monoclinic La6Ge2AsS3 in C2/m; r²SCAN+rVV10; bulk modulus K: 71 GPa
orthorhombic CH4O2N2 in P212121; r²SCAN+rVV10; bulk modulus K: 33 GPa
orthorhombic Ba5In4Te4Se7 in Imm2; r²SCAN+rVV10; bulk modulus K: 33 GPa
AgBi2TeS3 in R-3m; r²SCAN+rVV10; bulk modulus K: 55 GPa
hexagonal Nb-Rh-Al compound NbRhAl in P63/mmc; r2SCAN; bulk modulus K: 196 GPa
orthorhombic C13H12S2 in P21212; r²SCAN+rVV10; bulk modulus K: 12 GPa
hexagonal Zr-V-Ir compound Zr2V3Ir in P63/mmc; r2SCAN; bulk modulus K: 186 GPa
tetragonal La-Sc-Mg compound LaScMg6 in P4/mmm; r2SCAN; bulk modulus K: 41 GPa